First-principles data

ordered IrNi3Ge0.5Si3.5 (space group Pm), +1% biaxial strain in (001), no Poisson relaxation; SevenNet-l3i5 (machine-learned potential); total energy per atom referenced to zero strain: 3.219 meV per atom; direction-averaged in-plane stress σ_ip (positive for tension): 3.860 GPa
ordered Al0.5In1.5O3 (space group Pm); PBEsol; mean atomic volume: 12.1 Å³ per atom
ordered Zr0.5Hf0.5WSi2 (space group Pm); SevenNet-l3i5 (machine-learned potential) (remark: doubtful: it relaxed to a cell whose proportions differ from the given one's by over 8%); formation energy: -0.45 eV atom⁻¹
Sn2GeSiO8 (space group Cmmm); r²SCAN; theoretical lowest direct bandgap: 2.168 eV
hcp aluminum, strained +4.5% in shear between [1-100] and [11-20]; r²SCAN (remark: without LO-TO splitting); top zone-centre optical mode: 340 1/cm
ordered WS1.5Te0.5 (space group Pmc2_1), -2.4% uniaxial strain parallel to [100]; PBE+D3(BJ); hole conductivity effective mass (directional harmonic mean): 0.932 m_e; total energy per atom referenced to zero strain: 7.854 meV per atom; axial stress under uniaxial loading (tensile positive): -5.521 GPa
AlBGaN3 (space group P3m1), pressurized to 12 GPa; r²SCAN; unit cell dimension a: 2.916 Å; cell length c: 7.200 Å; mass density: 4.682 g/cm3; nearest-neighbor distance averaged over all atoms: 1.709 Å; shortest bond length from B to its first coordination sphere: 1.499 Å; longest center-to-vertex distance in the B coordination polyhedron: 1.499 Å
Fe-Pd-Ni compound Fe2PdNi (space group P4/mmm); PBEsol (remark: doubtful); magnetization M: 1.68 μ_B/atom
lead ruthenium oxide (PbRuO3) (space group Pm-3m), pressurized to 2.5 GPa; RPBE; magnetization M: 0.35 μ_B/atom
alpha-cadmium sulfate, biaxially strained by +2% in the (100) plane; PBE; longest center-to-vertex distance in the S coordination polyhedron: 1.515 Å; out-of-plane strain normal to (100): -1.476 %
V3RuCN3 (space group P3m1); PBE (remark: doubtful: it includes the strain energy of another functional's geometry); formation energy: -0.57 eV atom⁻¹
Mn3Co3Sn2 (space group P-4m2); MACE-MPA-0 (machine-learned potential); mean atomic volume: 14.0 Å³ per atom